Calculated properties

Within PBEsol, RuPt2NiGe4 (space group Pm) (-4.5% [010] uniaxial strain) is found to have a DOS within ~0.2 eV of E_F of 0.448 states/eV per atom, an E_strain of 4.152 meV/atom and a longitudinal stress in uniaxial tension (+) or compression (−) of -1.414 GPa.
Within PBE, RuCo2 (space group P-3m1) (using the FeCo2 cell parameters) is found to have a DOS within ~0.2 eV of E_F of 1.321 states/eV per atom, a Fermi-surface average of v_F of 3.526 10⁵ m/s, a spin polarisation in the vicinity of the Fermi level of -14.90 % and a maximum local spin moment of 1.208 Bohr magnetons.
Zr2VCN2 (space group P-3m1) was studied in PBEsol (remark: doubtful), where its DOS within ~0.2 eV of E_F equals 0.458 states/eV per atom.
alpha-Sc was studied in PW91, where its DOS within ~0.2 eV of E_F equals 1.992 states/eV per atom and its Fermi-surface average of v_F equals 2.361 10⁵ m/s.
Within RPBE, PbRuS4 (space group Cmmm) is found to have a DOS within ~0.2 eV of E_F of 0.987 states/eV per atom.
Within r2SCAN, beta-brass (CuZn) is found to have a DOS within ~0.2 eV of E_F of 0.239 states/eV per atom and a Fermi-surface average of v_F of 13.50 10⁵ m/s.
Within PW91, Ti2Ag (space group P63/mmc) is found to have a DOS within ~0.2 eV of E_F of 1.304 states/eV per atom, a spin polarisation in the vicinity of the Fermi level of 20.15 % and a maximum local spin moment of 0.783 Bohr magnetons.
Within LDA, IrCo5 (space group Cmmm) (-3% [100] uniaxial strain) is found to have a DOS within ~0.2 eV of E_F of 1.646 states/eV per atom, a spin polarisation in the vicinity of the Fermi level of -6.74 % and a maximum local spin moment of 1.321 Bohr magnetons.
Within LDA, NaCl-type InAs (-1.6% [110] uniaxial strain) is found to have a DOS within ~0.2 eV of E_F of 0.553 states/eV per atom and a Fermi-surface average of v_F of 8.536 10⁵ m/s.
CoCu2Al (space group P4mm) was studied in PW91, where its DOS within ~0.2 eV of E_F equals 0.490 states/eV per atom, its Fermi-surface average of v_F equals 3.751 10⁵ m/s, its spin polarisation in the vicinity of the Fermi level equals 13.35 % and its maximum local spin moment equals 0.245 Bohr magnetons.
V3B2 (space group P4/mbm) ([001]–[100] shear strain: +3%) was studied in PBEsol, where its DOS within ~0.2 eV of E_F equals 0.365 states/eV per atom, its E_strain equals 6.034 meV/atom and its τ equals 6.709 GPa.
Within rev-vdW-DF2, SbVAs2F2 (space group P-6m2) (using the SbNbAs2F2 cell parameters) is found to have a DOS within ~0.2 eV of E_F of 0.683 states/eV per atom.
Within BLYP, Ru (space group Fm-3m) is found to have a DOS within ~0.2 eV of E_F of 1.204 states/eV per atom, a Fermi-surface average of v_F of 6.392 10⁵ m/s, a VRH shear modulus G of 164.4 GPa, an aggregate Young's modulus Y (VRH) of 408.9 GPa, a single-crystal elastic constant C11 of 416.3 GPa and a single-crystal elastic constant C12 of 190.1 GPa. When Ru (P63/mmc) is measured, the shear modulus is 176 GPa. When Ru (hcp, P63/mmc) is measured, the Young's modulus is 414 GPa (293 K, static).
Within PBEsol, CaNbO3 (space group Pm-3m) (using the CaTiO3 cell parameters) is found to have a DOS within ~0.2 eV of E_F of 0.204 states/eV per atom.
Within WC, LiCu4PBi2 (space group P4/mmm) is found to have a DOS within ~0.2 eV of E_F of 0.317 states/eV per atom.
Within PBEsol, LiMg (space group P4/mmm) is found to have a DOS within ~0.2 eV of E_F of 0.411 states/eV per atom, a Fermi-surface average of v_F of 9.110 10⁵ m/s, a VRH shear modulus G of 16.79 GPa, an aggregate Young's modulus Y (VRH) of 41.50 GPa, a single-crystal elastic constant C44 of 31.13 GPa and a VRH Poisson's ratio of 0.236.